Computed values

The (001) surface of TaTi2O6 [P42/mnm] (17.9 Å film) was studied in BLYP, where its E_vac − E_CBM equals 3.1 eV.
A neutral Ir-on-Np antisite in NpIr2Si2 [P4/nmm] (40-atom cell) was studied in DFT-r2SCAN (remark: not the ground state), where its D(E) averaged from about 0.4 eV below to about 0.4 eV above E_F equals 0.714 states/eV per atom, its degree of spin polarisation around E_F equals 42.13 %, its total spin moment m_s of the cell equals 26.25 μ_B and its largest on-site spin moment equals 3.651 μ_B.
Within DFT-HSE06, a (0001)-oriented hexagonal Sr₃MnN₃ surface [P6₃/m, No. 176] (thickness t = 13.0 Å) is found to have a largest on-site spin moment of 1.771 μ_B.
a (100)-oriented tetragonal BaCoSi surface [P4/nmm, No. 129] (thickness t = 7.8 Å) was studied in DFT-PBEsol, where its surface energy γ equals 1.0 J/m^2.